With HSE06 on r2SCAN geometries, we obtain for an O atom (bonded to 1 In and 2 Ga at 1.84 to 2.50 Å) in amorphous InGaZnO4 of low density (5.53 g/cm³) (defect-free, quenched sample 6) (remark: such values missed their lab check; a learned potential made the glass; the sign means little, as η is near 1) a ¹⁷O NMR quadrupolar coupling parameter C_Q of -5.14 MHz.